Calculated properties

* Nb-W-Mo compound NbW$_2$Mo$_5$ [I4/mmm]: rMS-RPBEl density of states N(E) averaged over approximately E$_F$ ± 0.4 eV 0.488 states/eV per atom
* Mo$_3$S$_5$Se [P3m1], N-on-S substitution (site 2 of 5), 1 out of 20: HSE06 calculated gap between the highest occupied and lowest unoccupied levels 0.000 eV